Ge3Sn in R3m by PBE => volume 27.1 Å³ per atom
Ge5N8Sn in Pm, -0.5% biaxial strain in the (100) plane by HSE06 => calculated band gap 2.75 eV
LaNaTe2 in R-3m by PBEsol => energy of formation -1.36 eV per atom
Cr2F3O9V4 in Amm2 by r2SCAN => net moment 0.61 μB per atom
Cd4S2SeTe in Cm, +3% uniaxial strain along [010], other dimensions held by PBEsol => mean distance to the nearest neighbour 2.608 Å, shortest distance from Cd to its first shell of neighbours 2.561 Å, longest distance from Cd to its first shell of neighbours 2.791 Å
SSeTe6V4, 2D slab by PBE+D3(BJ) (remark: doubtful) => work function 4.89 eV
F6FeMgRb in Imma by PBE+U => energy of formation -3.20 eV per atom
LaScAlN3 in I4mm by PBE => density 5.195 g/cm³, mean distance to the nearest neighbour 2.034 Å, lattice constant a 3.307 Å, lattice constant c 14.78 Å, mean distance from the La site to its 6 nearest neighbours 2.497 Å
Hf2O8TiZr in P-4m2, +2.4% biaxial strain in the (001) plane by rSCAN => energy relative to the unstrained cell 13.57 meV/atom, mean in-plane stress, positive in tension 7.101 GPa
BiBrO4SbY in I4/mmm, -0.75% biaxial strain in the (001) plane by PET-OMat-S (machine-learned potential) => lowest optical phonon at the zone centre (negative if imaginary) 60.02 cm⁻¹
CuSbOSe in R3m by PBE+D4 => volume 18.9 Å³ per atom
CrCoAs2 in Pmc21 by MACE-MPA-0 (machine-learned potential) => lowest optical phonon at the zone centre (negative if imaginary) 115.1 cm⁻¹